Calculated properties

DD-PBE0 on HSE06 geometries gives a defect pair of a missing C atom and a Ge substitutional on Si (v_{C}–Ge_{Si}) in 4H-carborundum (4H polytype, charge +1, spin 1/2, on the hexagonal site of Si and the quasi-cubic site of C, about Cs symmetry, nucleus: C with 3 Si at 1.87 to 1.88 Å and 1 Ge at 1.95 Å, 3.75 Å from the atom with the most spin, mean of 2 alike) a ¹³C isotropic hyperfine parameter a_iso of 22.5 MHz, a b(¹³C) (where A∥ = a + 2b) of 4.01 MHz and an atomic spin population (Voronoi partitioning) of 0.042 electrons.